Computed values

Zn2Sn3O8 (P63mc) by HSE => formation energy -1.6 eV/atom
trigonal YCu₃Sc₂S₆ (P31m, #157) by an optimally tuned hybrid (PBE-based) => tuned share of exact exchange at short range 31.0 %, spread of the Wannier function that it's tuned on 2.28 Å²
orthorhombic LaSiP₃ (Pna2₁, #33) by r²SCAN => volume 22 Å³/atom
NaAlSb4 (Pnma), temperature: 300 by Boltzmann equation in r2SCAN+rVV10 => mean lattice thermal conductivity at 300 K by the Boltzmann equation in r2SCAN 0.87 W/(m K), lattice thermal conductivity in its worst direction at 300 K by the Boltzmann equation in r2SCAN 0.49 W/(m K), ratio of the best direction's lattice thermal conductivity to the worst's at 300 K by the Boltzmann equation in r2SCAN 3.32, mean width of the phonons, as a share of their frequency, at 300 K by the Boltzmann equation in r2SCAN 3.61 %, share of the lattice thermal conductivity that is tunnelling between modes at 300 K by the Boltzmann equation in r2SCAN 12.51 %
Mg8Ti3TaCO7N4 (P63mc) by r²SCAN => formation energy -2.4 eV/atom
ZrTiOs2 (Fm-3m) by r²SCAN => formation energy -0.7 eV/atom
rhombohedral Ni₃GeO₈(112̄3) (R3̄m, #166), without spin polarization by r²SCAN => surface energy 1.6 J/m2
α-NiS, temperature: 300 by Boltzmann equation in r2SCAN (remark: without scattering by spins) => mean lattice thermal conductivity in r2SCAN at 300 K 6.1 W/(m K), lattice thermal conductivity in its worst direction at 300 K by the Boltzmann equation in r2SCAN 6.05 W/(m K), ratio of the best direction's lattice thermal conductivity to the worst's at 300 K by the Boltzmann equation in r2SCAN 1.01
rhombohedral YAlF₆ (R3̄, #148), temperature: 300, grain: 20 by r²SCAN => lattice thermal conductivity in its best direction at 300 K by the Boltzmann equation in r2SCAN 2.45 W/(m K), mean lattice thermal conductivity with one isotope of each element at 300 K by the Boltzmann equation in r2SCAN 2.00 W/(m K), share of the heat-carrying phonons' scattering that is by four-phonon collisions at 300 K by the Boltzmann equation in r2SCAN 24.0 %, free path beyond which half of the heat is carried at 300 K by the Boltzmann equation in r2SCAN 2.5 nm, lattice thermal conductivity along a at 300 K by the Boltzmann equation in r2SCAN 1.77 W/(m K), lattice thermal conductivity along b at 300 K by the Boltzmann equation in r2SCAN 1.77 W/(m K)
rhombohedral BiGa₂Te₂ (R3m, #160) by HSE06+D3 => formation energy -0.3 eV/atom
InAl3Sb4 (P3m1), carriers: holes by full matrix elements in PBEsol, on HSE06's bands => hole mobility from full matrix elements 610 cm²/(V s)
K3NaHf2O6 (C2/m), temperature: 300 by Boltzmann equation in PET-MAD, on a structure that the potential relaxed and DFT didn't => mean lattice thermal conductivity at 300 K by the Boltzmann equation in a learned potential 4.84 W/(m K), lattice thermal conductivity in its best direction at 300 K by the Boltzmann equation in a learned potential 5.63 W/(m K), lattice thermal conductivity in its worst direction at 300 K by the Boltzmann equation in a learned potential 4.03 W/(m K), ratio of the best direction's lattice thermal conductivity to the worst's at 300 K by the Boltzmann equation in a learned potential 1.40, mean lattice thermal conductivity with one isotope of each element at 300 K by the Boltzmann equation in a learned potential 4.86 W/(m K), mean width of the phonons, as a share of their frequency, at 300 K by the Boltzmann equation in a learned potential 2.03 %
rhombohedral Ba₃La₂Ge₂Se₄ (R3̄m, #166) by GGA-PBEsol => bulk modulus 52 GPa
orthorhombic GeO₂ (Pbca, #61) by HSEsol => formation energy -1.8 eV/atom [experiment: GeO2 (hexagonal, P3121): formation enthalpy -132.58 kcal/mol (298 K, fluorine bomb calorimetry)]
NiAlGe (F-43m) by r²SCAN => density 6.02 g/cm³, energy above competing phases 27 meV/atom, cohesive energy 4.46 eV/atom, states at Fermi level 0.33 per eV per atom
CdPtS3 (R-3) by r²SCAN => calculated least direct gap 1.33 eV
cubic ScIr₂In(210) (Fm3̄m, #225) by r²SCAN => surface energy 2.0 J/m2
tau-MnAl(101) (P4/mmm, #123) by r²SCAN => work function 4.7 eV
tetragonal Nb₃Re₄Al₂ (I4/mmm, #139) by r²SCAN => density 12.75 g/cm³, energy above competing phases 4 meV/atom, cohesive energy 6.66 eV/atom, states at Fermi level 0.57 per eV per atom
Hg2As3P (C2) by Boltzmann equation in r2SCAN => share of the lattice thermal conductivity that is tunnelling between modes at 300 K by the Boltzmann equation in r2SCAN 3.00 %, ratio of the best direction's lattice thermal conductivity to the worst's at 300 K by the Boltzmann equation in r2SCAN 2.28, lattice thermal conductivity in its worst direction at 300 K by the Boltzmann equation in r2SCAN 1.07 W/(m K), mean width of the phonons, as a share of their frequency, at 300 K by the Boltzmann equation in r2SCAN 2.10 %, mean lattice thermal conductivity at 300 K by the Boltzmann equation in r2SCAN 1.60 W/(m K)
monoclinic RbNaMgCl₄ (P2₁/c, #14) by Boltzmann equation in r2SCAN => mean width of the phonons, as a share of their frequency, at 300 K by the Boltzmann equation in r2SCAN 15.96 %
orthorhombic V₃NiB₅ (Cmcm, #63) by r²SCAN => density 5.90 g/cm³, energy above competing phases 31 meV/atom, states at Fermi level 0.39 per eV per atom
3R-WS₂ (R3m, #160) by r2SCAN+rVV10 => density 7.58 g/cm³, energy above competing phases -915 meV/atom, cohesive energy 5.77 eV/atom [experiment: density 7.73 g/cm³ (3R); WS2 (P63/mmc): cohesive energy 5.71 eV per atom (heats of formation)]
cubic ordered Hg₀.₅Cd₀.₅In₂Se₄ (F4̄3m, #216) by r2SCAN+rVV10 => density 6.30 g/cm³, cohesive energy 3.09 eV/atom